Calculated properties

r²SCAN+rVV10 run on Rb2CuMgAlTe4 in C222 finished: incompressibility = 26 GPa
PBEsol run on Hf6OsSb2 in P-62m, No. 189 finished: cell volume per atom = 21 Å³ per atom
r2SCAN run on K2BaAu4 in R-3m, No. 166 finished: net magnetic moment μ = 0.0 μB/atom
r²SCAN+rVV10 run on NaAlGe in P4/nmm, No. 129 finished: net magnetic moment μ = 0.0 μB/atom